Simulation summary

- monoclinic Ga2TiO5 [C2/c], uniaxially strained by -0.8% along [010]: PBE (remark: doubtful) harmonic mean of the directional hole effective masses 1.129 mₑ
- monoclinic Cd2SSe [Cm], +1% biaxial strain parallel to (100): PBE harmonic mean of the directional hole effective masses 0.236 mₑ, strain energy 0.970 meV per atom, average in-plane stress (tensile positive) 0.630 GPa